DFT results

- cubic Sr8RuIr3 in Pm-3m, cubic, +2% uniaxial strain along [111], other dimensions held: HISS calculated band gap 0.00 eV
- tetragonal ordered Sr0.5Ca0.5O in P4/nmm, tetragonal, 2 + 2 superlattice: revTPSS calculated band gap 3.44 eV
- CsRb4I5 in Immm: PBEsol calculated band gap 3.80 eV
- Rh2Fe3 in I4/mmm: HSE06 calculated band gap 0.00 eV
- cubic ordered Mg0.75Zn0.25S in P-43m, cubic: GLLB-SC calculated band gap 5.19 eV
- hexagonal Zr4N2AsSb in P-6m2, hexagonal: mBEEF calculated band gap 0.00 eV
- tetragonal K2ZnGeO4 in I-4, tetragonal, on the lattice of K2CdGeO4: DD-r2SCANH calculated band gap 6.23 eV
- Bi2OSe2 in Cmc21: r2SCAN0+SOC calculated band gap 1.56 eV